Computed values

compound & case & theory & remark & result \\
\hline
the reaction RhO(MeCp)* → Rh(MeCp)* + O* on Rh(100) & - & optB88-vdW//rev-vdW-DF2 & this method puts whole depositions too far uphill; a bond is so stretched that an adsorbate may be little more than its pieces; a ligand is bound by another atom than usual; an adsorbate's ring lies on the surface, and has nearly left its metal & reaction energy with each species adsorbed separately -0.22 eV \\
otherwise adsorbate-free Ge(001)-(2×1) & reaction H* + H* → H2(g) (recombinative desorption) at facing atoms of two dimer rows (Ge-H and Ge-H), surface supercell of 2.56 nm² & RPBE//r²SCAN+rVV10 & not checked against measurements & ΔE$_{rxn}$ (separated products) 0.32 eV; ΔE$_{rxn}$ (adsorbed products, before desorption) 0.34 eV; energy cost of desorbing the gaseous product from the surface -0.02 eV \\
amorphous phase of Hf$_2$Si$_2$O$_5$N$_2$ & reaction Hf-N + HCl → Hf-Cl + H-N of one molecule with one Hf-N bond, one reaction site chosen for its low-lying saddle point, scissile bond 2.12 Å, target Hf with a first shell of 3 O and 2 N, leaving N with 1 Si and 2 Hf at 99° and 135° to the scissile bond & rev-vdW-DF2 on r²SCAN+rVV10 geometries & the same calculation in r2SCAN+rVV10 missed its lab check on reaction energies; a learned potential made the glass; the search is unsure in glasses with a metal; the attacked bond doesn't fully break & ΔE$_r$ with respect to the isolated gas molecule and the empty glass host (exothermic if < 0) 0.14 eV \\
clean Si(001)-(2×1) surface & reaction GeH3CH3(g) → GeH2CH3* + H* (dissociative adsorption) at facing atoms of two dimer rows (bare Si and bare Si), surface supercell of 2.36 nm² & HSE06-D3(BJ)//r²SCAN+rVV10 & not checked against measurements; a state with two lone dangling bonds may have a lower, spin-polarized form & product energy referenced to the separated reactants -2.30 eV \\
hydroxylated bixbyite Y$_2$O$_3$(111), with 3.1 bridging OH per nm² & reaction OH* + MeOH → OMe* + H2O (surface group's replacement), simulation cell of area 1.94 nm² & RPBE//r²SCAN+rVV10 & not checked against measurements; the product isn't quite the equation's & energy of the separated products relative to the separated reactants 0.18 eV; energy change on going from infinitely separated reactants to surface-bound products, before any desorb -0.47 eV; ΔE for desorption of the volatile product 0.65 eV \\
borophosphosilicate glass with three B and two P to 14 Si (modelled as Si28B6P4O75) & reaction P-O + HBr → P-Br + H-O of one molecule with one P-O bond, at one 1.58 Å bond picked for a low transition state and for a low product, with the attacked P bonded to 4 O, and the leaving O to 1 P and 1 Si at an angle of 137° to the bond & r²SCAN+rVV10 & this method missed its lab check on reaction energies; the glass is a bond-switching model & ΔE$_r$ with respect to the isolated gas molecule and the empty glass host (exothermic if < 0) -0.06 eV \\
H-covered Ge(111) surface, apart from the reacting sites & reaction Cl* + H* → HCl(g) (recombinative desorption) at two neighbouring top atoms (Ge-Cl and Sn-H), surface supercell of 1.25 nm² & HSE06-D3(BJ)//r²SCAN+rVV10 & not checked against measurements; its electronic state is in doubt & ΔE$_{rxn}$ (adsorbed products, before desorption) 1.98 eV; energy cost of desorbing the gaseous product from the surface 0.03 eV \\
reaction HfHCpN* → HfHN* + (Cp)* on Hf/N-terminated HfN(100) & - & r²SCAN+rVV10//rev-vdW-DF2 & this method puts whole depositions too far uphill & reaction energy with each species adsorbed separately 0.88 eV \\
dissociation of adsorbed (CH$_3$)$_3$CNH$_2$ into adsorbed CH$_3$C(CH$_2$)(CH$_3$)NH$_2$ and H on Pt(111) & - & r²SCAN+rVV10//rev-vdW-DF2 & not checked against measurements & reaction energy with each species adsorbed separately -0.24 eV \\
amorphous phase of Al$_3$O$_3$N & reaction Al-O + NH3 → Al-NH2 + H-O of one molecule with one Al-O bond, one representative 1.77 Å bond, attacked Al coordinated by 3 O and 1 N, leaving O by 3 Al at 112° and 114° to that bond & rev-vdW-DF2 on r²SCAN+rVV10 geometries & the same calculation in r2SCAN+rVV10 missed its lab check on reaction energies; a learned potential made the glass; other bonds change too; the search is unsure in glasses with a metal; the attacked bond doesn't fully break & ΔE$_r$ with respect to the isolated gas molecule and the empty glass host (exothermic if < 0) 2.32 eV \\
reaction CH$_3$* → CH$_2$* + H* on Al/Co-terminated CoAl(110) with 7.7 CH$_3$ per nm² preadsorbed & A = 0.91 nm² & rev-vdW-DF2 & not checked against measurements; the program warned about an electronic state & reaction energy with each species adsorbed separately 0.16 eV \\
elementary step CH$_3$C(C)NC(CH$_2$)NC(CH$_2$)CH$_2$* → CH$_3$C(C)NCCH$_2$* + CH$_2$C(CH$_2$)N* over Al/Cu-terminated η2-CuAl(001) with lattice axes ordered b < c < a & - & r²SCAN+rVV10//rev-vdW-DF2 & not checked against measurements & reaction energy with each species adsorbed separately -0.58 eV \\
hexagonal La$_2$O$_3$, clean (0001) surface & etch step *La + *OH + HF(g) → *La-F + H2O(g) (HF turning OH into H2O; once the site has reacted with 1 HF), in-plane cell area of 1.20 nm² & rev-vdW-DF2//r²SCAN+rVV10 & not checked against measurements & energy of the separated products relative to the separated reactants -0.69 eV \\
reaction Ni(CH3C(CH2)CH3)Cl* → NiCl* + CH3C(CH2)CH3* on Al-terminated Ni2Al3(10-11) & - & rev-vdW-DF2 & this method puts whole depositions too far uphill & reaction energy with each species adsorbed separately -0.39 eV \\
reaction Ni(CH3N(CH3)CH2C(CH3)O)* → Ni* + CH3N(CH3)CH2C(CH3)O* on Ni/Si-terminated NiSi(010) (axes b < a < c) & - & RPBE//rev-vdW-DF2 & this method puts whole depositions too far uphill & reaction energy with each species adsorbed separately -0.16 eV \\
(110) surface of CuCl & ligand transfer Cl* + Hdmae → dmae* + HCl (dmae = 2-dimethylaminoethoxide), which hands dmae to a top Cu atom (originally bonded to 3 Cl), cell area 1.60 nm² & r²SCAN+rVV10 & not checked against measurements; the whole slab distorted, so it may not be the real surface & E(adsorbed products) − E(separated reactants) 0.48 eV; net reaction energy including product desorption, relative to the separated reactants, for the lowest-energy surface form found 0.18 eV \\
reaction Sc(CH3NC(CH3)NCH2)Cp2* → ScCp2* + CH3NC(CH3)NCH2* on Sc/Si-terminated ScSi(010) (axes c < a < b) & - & optB88-vdW//rev-vdW-DF2 & this method puts whole depositions too far uphill; an adsorbate's ring lies on the surface, and has nearly left its metal & reaction energy with each species adsorbed separately 0.24 eV \\
the reaction Al(N(CH3)2)2* + ZrF4* → Al(N(CH3)2)2F* + ZrF3* on Al-terminated D023-ZrAl3(110) & - & optB88-vdW//rev-vdW-DF2 & this method puts whole depositions too far uphill & reaction energy with each species adsorbed separately 0.37 eV \\
amorphous Si3N4 with 4.3 NH2 and 4.3 NH per nm² & etch step (*N)SiF3 + HF(g) + HF(g) → *NH + HF(g) + SiF4(g) (HF breaking the last Si-N back bond, with a second HF as the proton's relay; once the site has reacted with 2 HF), at a site where one Si atom starts bonded to F at 1.58, F at 1.58, F at 1.58, N at 1.67 Å, 1.16 nm² cell & HSE06-D3(BJ)//r²SCAN+rVV10 & not checked against measurements; its edge-sharing tetrahedra may be unusually reactive; one patch of a glass that a learned potential made; one site of one small amorphous model; the surface is metastable, as it has a lower form & net reaction energy including product desorption, relative to the separated reactants 0.00 eV; E(adsorbed products) − E(separated reactants) -0.97 eV; total desorption energy of both gaseous products 0.97 eV \\
hydroxylated (101) surface of α-cristobalite SiO$_2$, 4.9 OH nm⁻², all single silanols & reaction O-H* + O-ZrCl3* → (O)2ZrCl2* + HCl (later ligand exchange; following O-H* + ZrCl4 → O-ZrCl3* + HCl; the grafted Zr is bonded to one O and one OH of the surface), surface supercell of 1.63 nm² & rev-vdW-DF2//r²SCAN+rVV10 & not checked against measurements & ΔE$_{rxn}$ (separated products) 0.65 eV; ΔE$_{rxn}$ (adsorbed products, before desorption) 0.49 eV; energy cost of desorbing the gaseous product from the surface 0.16 eV \\
clean SrO-terminated (001) surface of tetragonal SrTiO$_3$ & etch step CHF3(g) → CHF2 (on 1 O and 2 Sr) + F (on 4 Sr and 1 Ti), with the surface's Ti-O, Sr-O and Sr-O parted (CHF3 breaking its C-F bond), cell area 1.21 nm² & ωB97M-V//r²SCAN+rVV10 & not checked against measurements & energy of reaction, separated reactants to product -3.13 eV \\
the reaction CH3CH(CH3)NH2* → CH3CH(CH3)NH* + H* on Co/Si-terminated CoSi2(110) & - & r²SCAN+rVV10//rev-vdW-DF2 & not checked against measurements & reaction energy with each species adsorbed separately -0.56 eV \\
hydroxylated rutile-SnO$_2$(110) carrying 4.7 terminal OH nm⁻² and 4.7 bridging OH nm⁻² & reaction O-SnMe3* + H2O → O-SnMe2(OH)* + CH4 (co-reactant's ligand exchange; following O-H* + SnMe4 → O-SnMe3* + CH4; the grafted Sn is bonded to one O of the surface), surface supercell of 1.29 nm² & ωB97M-V//r²SCAN+rVV10 & not checked against measurements; other bonds change too; sensitive to the slab's thickness & overall reaction energy, from separated reactants to separated products -0.88 eV; reaction energy excluding product desorption (separated reactants to adsorbed products) -1.09 eV; energy cost of desorbing the gaseous product from the surface 0.22 eV \\
Si$_3$H$_8$* → SiH$_3$SiH$_2$* + SiH$_3$* step on Si-terminated tetragonal-phase WSi$_2$(112) at a pre-coverage of 14.5 Si nm⁻² & A = 1.24 nm² & r²SCAN+rVV10//rev-vdW-DF2 & not checked against measurements; the surface itself rearranges; the layer rearranges into a lower form than its reference; an adsorbed state may be short-lived; the search may have missed a lower arrangement of the layer & reaction energy with each species adsorbed separately -1.60 eV \\
elementary step AlH(CH$_3$)$_2$(ads) + CuCl(ads) → AlH(CH$_3$)$_2$Cl(ads) + Cu(ads) on θ-CuAl$_2$(101) (Al/Cu termination) & - & RPBE//rev-vdW-DF2 & this method puts whole depositions too far uphill; a bond is so stretched that an adsorbate may be little more than its pieces & reaction energy with each species adsorbed separately -0.21 eV \\
amorphous silicon nitride with excess silicon and 13 at.% incorporated H (SiN:H, simulated as Si$_{52}$N$_{56}$H$_{16}$) & reaction Si-Si + NH3 → Si-NH2 + H-Si of one molecule with one Si-Si bond, low-product site with a 2.37 Å Si–Si bond, target Si bound to 3 N and 1 Si, leaving Si bound to 3 N and 1 Si inclined at 98°, 98° and 117° to the bond & r²SCAN+rVV10 & this method missed its lab check on reaction energies; the glass is a bond-switching model & ΔE$_r$ with respect to the isolated gas molecule and the empty glass host (exothermic if < 0) -2.47 eV \\
bare InN(11-20) & reaction In(CH3)3(g) → In(CH3)2* + CH3* (dissociative adsorption; In(CH3)2 goes to the N atom and CH3 to the In atom) at two bonded surface atoms (bare In and bare N), surface supercell of 1.40 nm² & r²SCAN+rVV10 & not checked against measurements & product energy referenced to the separated reactants -2.19 eV \\
H elimination from adsorbed SiHF$_2$ to adsorbed SiF$_2$ on Si-terminated ZrSi$_2$(021) (lattice axes c < a < b) & - & RPBE//rev-vdW-DF2 & not checked against measurements & reaction energy with each species adsorbed separately -0.41 eV \\
fluorinated α-Al2O3(0001), with 15.3 F per nm² & ligand transfer F* + SnCl4 → Cl* + SnFCl3, which hands Cl to a top Al atom (originally bonded to 3 O and 3 F), 1.37 nm² cell & HSE06-D3(BJ)//r²SCAN+rVV10 & not checked against measurements; a surface atom is also pulled from its site & E(adsorbed products) − E(separated reactants) 2.10 eV \\
amorphous phase of InGaZnO$_4$ & reaction In-O + HBr → In-Br + H-O of one molecule with one In-O bond, single representative site, r(In–O) = 2.19 Å, 6 O on the attacked In, 4 In on the leaving O, angles to the bond 108°/112°/139° & r²SCAN on r²SCAN+rVV10 geometries & the same calculation in r2SCAN+rVV10 missed its lab check on reaction energies; a learned potential made the glass; other bonds change too; the search is unsure in glasses with a metal; the molecule falls apart with no barrier; the attacked bond doesn't fully break & ΔE$_r$ with respect to the isolated gas molecule and the empty glass host (exothermic if < 0) 2.36 eV \\
bare InAs(110) & etch step Cl2(g) → Cl (on 1 As) + Cl (on 1 In) (Cl2 breaking its Cl-Cl bond), 1.57 nm² cell & rev-vdW-DF2//r²SCAN+rVV10 & not checked against measurements & relative energy of the product (separated reactants = 0) -2.69 eV \\
dissociation of adsorbed Ta(CH$_3$OH)(CH$_3$O)$_4$(NH$_2$) to adsorbed Ta(CH$_3$O)$_4$(NH$_2$) and CH$_3$OH on N-terminated ε-TaN(10-11) & - & optB88-vdW//rev-vdW-DF2 & this method puts whole depositions too far uphill; a bond is so stretched that an adsorbate may be little more than its pieces & reaction energy with each species adsorbed separately -1.23 eV \\